TiNbO4 (space group I-4m2) by PBE => magnetic moment 0.11 μB/atom
CrGeTe2 (space group Pnnm), (001) surface, 8.1 Å film by PBEsol => magnetic moment 1.00 μB/atom
NbN, thin film exposing the (10-10) face, roughly 10 Å in thickness, outermost Nb sites occupied by Mo by HSE06 => magnetic moment 0.17 μB/atom
CoCu (11-20) (space group P-6m2), film thickness 8.6 Å by PBEsol => magnetic moment 0.82 μB/atom
Ni, thin film exposing the (0001) face, thickness ≈ 10 Å by PBEsol => magnetic moment 0.66 μB/atom
Mn3Zn2Al (space group P4/mmm) by AM05 => magnetic moment 1.39 μB/atom
CoFe (10-10) (space group R-3m), film thickness 5.7 Å by PBEsol => magnetic moment 2.21 μB/atom
CsCl-type FeAl (110), film thickness 4.1 Å by PBE => magnetic moment 1.10 μB/atom
CrFe4B2Si (space group I4/mcm) by PBE => magnetic moment 0.77 μB/atom
VOTe (space group Cmmm) by r2SCAN => magnetic moment 0.50 μB/atom
TiVO4 (100) (space group I-4m2), film thickness 3.7 Å by PBEsol => magnetic moment 0.10 μB/atom
FeNiCu (space group P3m1), (11-20) surface, 3.7 Å film by PBEsol => magnetic moment 1.17 μB/atom
Fe3Al (110) (space group Fm-3m), film thickness 4.1 Å by PBE => magnetic moment 1.74 μB/atom
CuAl2O4 (space group Fd-3m) by PBE+U => magnetic moment 0.14 μB/atom
MnCoPtNi, thin film exposing the (110) face, thickness: approx. 8 Å, indexing: ordered cell by PBEsol => magnetic moment 1.58 μB/atom
NiFe, thin film exposing the (110) face, around 9 Å thick, {100} surface in the parent cubic setting by PBEsol => magnetic moment 1.68 μB/atom